Calculated properties

tetragonal BiIn3Mg12 (No. 123)
functional: r²SCAN
reflectance at a wavelength of 450 nm: 79 %
reflectance at a wavelength of 550 nm: 79 %
reflectance at a wavelength of 633 nm: 79 %
reflectance at a wavelength of 650 nm: 79 %

hexagonal Ga3Ir2Sc3 (No. 189)
functional: r²SCAN
reflectance at a wavelength of 450 nm: 51 %
reflectance at a wavelength of 550 nm: 56 %
reflectance at a wavelength of 633 nm: 62 %
reflectance at a wavelength of 650 nm: 64 %

orthorhombic Ru3ZnZr4 (No. 47)
functional: r²SCAN
reflectance at a wavelength of 450 nm: 49 %
reflectance at a wavelength of 550 nm: 53 %
reflectance at a wavelength of 633 nm: 58 %
reflectance at a wavelength of 650 nm: 59 %

monoclinic Mo6Nb2W3 (No. 12)
functional: r²SCAN
reflectance at a wavelength of 450 nm: 58 %
reflectance at a wavelength of 550 nm: 59 %
reflectance at a wavelength of 633 nm: 61 %
reflectance at a wavelength of 650 nm: 62 %